{"compound": "amorphous HfO2 surface with an OH density of 6.7 nm⁻²", "system": "HfI4 adsorbed on a full inhibitor layer of butanethiol (bound by BuSH + OH* → C4H9S* + H2O; 3.3 per nm²), less one molecule per cell,, 1.19 nm² supercell", "method": "HSE06-D3(BJ)//r2SCAN+rVV10", "remark": "not checked against measurements; one patch of a glass that a learned potential made", "molecular adsorption energy (negative if bound) [eV]": -2.02}
{"compound": "formation of neutral [Ru(C3H2O4)(OH)(H2O)3] and H⁺ from the [Ru(C3H2O4)(H2O)4]⁺ cation in water", "system": "ligand, in any protonation state: malonate", "method": "PBE0-D3(BJ)/SMD//B3LYP-D4 with no outer waters and a literature proton hydration energy", "remark": "the same calculation in ωB97M-V/SMD missed its lab check; the method's mean absolute error on like measurements is 4.1 log units", "pKa value at 25 °C": 0.7}
{"compound": "the reaction MoO(OH)Cl2* + H* → MoOCl2* + H2O* on Mo(110)", "method": "harmonic transition-state theory on r2SCAN+rVV10//rev-vdW-DF2", "remark": "the same calculation in rev-vdW-DF2 missed its lab check on barriers; the saddle is only one stage's, and another may be higher; DFT didn't follow the whole path; further bonds break past the saddle", "log10 of the forward rate constant in s⁻¹ at 200 °C, per site at unit coverages": -4.8, "log10 of the forward rate constant in s⁻¹ at 300 °C, per site at unit coverages": -1.6, "log10 of the forward rate constant in s⁻¹ at 400 °C, per site at unit coverages": 0.7, "log10 of the reverse rate coefficient in s⁻¹ per surface site at 300 °C, for unit coverages of the reacting species": 9.6}
{"compound": "the gas-phase dissociative ionization e⁻ + tBu → CMe2 + CH3⁺ + 2 e⁻", "system": "parent molecule: tert-butyl radical", "method": "ωB97M-V//ωB97X-D3(BJ)", "remark": "not checked against measurements; a ground state's spin is unsure", "thermochemical threshold at 0 K [eV]": 13.68}